HSE06 predicts that TlCu6O8Br (space group Fm-3m) has a calculated Eg (one spin channel) of 2.23 eV.
r²SCAN predicts that Sc3Zr4TaN8 (space group R-3m) has a worst-axis resistivity scaling figure of merit ρ0 × λ of 11.7 ×10⁻¹⁶ Ω m².
HSE06 gives Ba4LaIr3O12 (space group C2/m) a calculated smallest valence-to-conduction band separation at the same k-point of 1.35 eV.
r²SCAN predicts that ScNiRhIr (space group Pmmm) has a Sc-site Vzz of 1.10 ×10²¹ V/m², a η of the EFG at Sc of 0.34, a magnitude of the Sc quadrupole coupling constant of 5.83 MHz, a Sc NQR frequency ν_NQR (highest line) of 1.23 MHz, a Ni-site Vzz of 0.84 ×10²¹ V/m² and a η of the EFG at Ni of 0.50.
r²SCAN shifted to the HSE06 gap gives Fr2NaCuF6 (space group Fm-3m) a photon energy hν at the 10 per micron onset of direct absorption of 4.11 eV, an absorption coefficient at 589 nm from direct transitions of 0.00 per μm and an ideal solar conversion efficiency of a 0.5 micron thick PV cell without phonon-assisted absorption of 0.2 %.
r²SCAN predicts that CsRbGa2As2O7 (space group Imm2) has a magnitude of the Rb quadrupole coupling constant of 16.8 MHz, a Rb NQR frequency ν_NQR (highest line) of 8.48 MHz, a Ga-site Vzz of -2.69 ×10²¹ V/m², a η of the EFG at Ga of 0.07, a magnitude of the Ga quadrupole coupling constant of 11.1 MHz and a Ga NQR frequency ν_NQR (highest line) of 5.57 MHz.
r²SCAN gives Ba2Ag2In (space group P4/mbm) a Drude plasma energy ħΩ_p of 3.61 eV, a Fermi velocity vF (rms) of 4.59 ×10⁵ m/s, a ρλ of 19.3 ×10⁻¹⁶ Ω m², a ħω_p,min of 3.60 eV, a maximum plasma frequency of 3.63 eV and a resistivity × MFP along the best axis of 18.7 ×10⁻¹⁶ Ω m².
r²SCAN predicts that Ti5O2 (space group C2/c) has a spectral reflectance R(λ) at 450 nm of 52 %, a spectral reflectance R(λ) at 550 nm of 53 %, a spectral reflectance R(λ) at 633 nm of 52 % and a spectral reflectance R(λ) at 650 nm of 53 %.
r²SCAN predicts that MgHf5Ru6 (space group Immm) has a color coordinate L* of 75, an a* (CIELAB colour) of 2, a CIELAB b* of 3 and a chroma C* of 4.
r²SCAN gives Ti7Ni6 (space group R-3m) a shortest Ni–Ni bond length of 2.38 Å and a Ti–Ni nearest-neighbor distance of 2.46 Å.
r²SCAN gives SrRuO4 (space group I4_1/a) an average Bader volume of Sr of 16.4 Å^3, an average Bader volume of Ru of 11.4 Å^3 and an average Bader volume of O of 14.9 Å^3.
r²SCAN gives Ca3GaP3 (space group Pnma) an average electron effective mass of 0.35 m_e.